Calculated properties

compound; space group; system; functional; remark; result
CaInGe; P63/mmc; Ta substituting for Ca (next to 6 Ge), 25% Ta; DFT-PBEsol; -; density of states within about 0.4 eV of the Fermi energy 0.519 states/eV per atom
CoIn2; Fddd; (010) surface, 9.4 Å film; DFT-r2SCAN; -; calculated band gap Eg 0.00 eV
ZnHg2S3; #36; (100) surface, 18.1 Å thick layer; PBEsol+SOC; -; electron affinity χ 4.94 eV
Sr2TiTaO6; Fm-3m; -; DFT (LDA); -; density of states within about 0.4 eV of the Fermi energy 0.195 states/eV per atom
CoIrMo2; #123; (110) surface, 5.7 Å thick layer; MS0; doubtful: it includes the strain energy of another functional's geometry; specific surface energy 3.42 J/m^2
WInO4; P21/c; -; DFT-PBEsol; -; density of states within about 0.4 eV of the Fermi energy 0.393 states/eV per atom
Al2ScAg3O6; #12; -; DFT-PBEsol; -; "one-third of the trace of the high-frequency dielectric tensor 6.111; optical absorption threshold at 10 per micron 2.764 eV; spectral reflectance at 589 nm 22.48 %; index of refraction n for 589 nm light 2.803; k at 589 nm 0.003; index of refraction n for 193 nm light 1.380"
Pd4Hf3Ge2Si2; #12; Zr replacing Hf (13-fold site), 1-in-9 replacement; DFT-HSE06; -; density of states within about 0.4 eV of the Fermi energy 0.230 states/eV per atom
β-KP2BiSe6; -; Ge replacing Bi, 1-in-4 replacement; DFT (LDA); -; "calculated largest Eg near the Fermi energy 1.463 eV; calculated highest occupied to lowest unoccupied eigenvalue gap 0.179 eV"
Ta2PtS2Se4; #12; sheet, 1-layer; rev-vdW-DF2; -; E_f -0.70 eV/atom
Al10Cu4Ru; #139; -; DFT-r2SCAN; -; "a 4.056 angstrom; c-axis length 29.11 angstrom"
Al2GaN2P; #156; -; MS2; -; density of states within about 0.4 eV of the Fermi energy 0.042 states/eV per atom
Ge3Sn4Si; I-42m; -; DFT-PBEsol; -; E_f 0.06 eV/atom
ZnZr4Sb; #124; (101) surface, 8.6 Å thick layer; SG4; -; density of states within about 0.2 eV of the Fermi energy 1.111 states/eV per atom
WMoNbSSe5; #8; -; DFT (LDA); -; density of states within about 0.4 eV of the Fermi energy 0.383 states/eV per atom
BiFeTi3Sc3Sb; #174; -; PET-OMat-S (machine-learned potential); -; E_f -0.45 eV/atom
GST124; #55; neutral Sb-on-Ge antisite defect, 28-atom cell, μi = μi(pure element); optB88-vdW; doubtful: it includes the strain energy of another functional's geometry; formation energy E_f 0.40 eV
Mg5Pd; P31m; Pt substituting for Pd, 1 in 12; DFT-PBEsol; -; substitution energy -0.45 eV
dimolybdenum carbide; -; (11-20) film, roughly 10 Å in thickness, outermost Mo sites occupied by Ti; DFT-PBEsol; -; "average nearest-neighbor distance 2.067 angstrom; height difference Δz between the highest and lowest atoms 8.795 angstrom; minimum distance d_min from a substitution site to any atom in the rest of the slab 2.041 angstrom"
Sn2CuLi2; -; (001) film, roughly 10 Å in thickness, outermost Li sites occupied by Zn; DFT-r2SCAN; -; work function 4.45 eV
AlFe5Mn2; #139; (100) surface, 7.7 Å thick layer; DFT-PBEsol; -; specific surface energy 2.92 J/m^2
K2PbCr2O8; R-3m; neutral Pb interstitial, 26-atom cell; DFT (LDA); -; "calculated largest Eg near the Fermi energy 0.834 eV; calculated highest occupied to lowest unoccupied eigenvalue gap 0.000 eV"
Pt2Sn; I4/mmm; (100) surface, 9.8 Å film; r2SCAN+SOC; -; work function 4.84 eV
Ba3SrMg8; P3m1; neutral Sr-on-Ba antisite (next to 1 Ba, 12 Mg and 3 Sr), 36-atom cell; HISS; -; density of states within about 0.4 eV of the Fermi energy 0.654 states/eV per atom